First-principles data

carbon on the oxygen site with added hydrogen near the interface of a-SiO2 on a-InGaZnO4, 6.7 Å from interface 2 on the amorphous InGaZnO4 side by HSE06 (remark: one site in one model; this method missed its lab check) -> isotropic part of the C-13 hyperfine tensor on the atom with the most spin, charge state +4 111.5 MHz
F at an O vacancy near the interface of SiO2 with the polar faces of 4H-SiC, 2.6 Å into the amorphous SiO2 from interface 1, the Si face (0001) of 4H-SiC against SiO2 by HSE06 (remark: one site in one model; the passivant doesn't stay bonded at the defect; this method missed its lab check) -> isotropic part of the C-13 hyperfine tensor on the atom with the most spin, charge state 0 91.0 MHz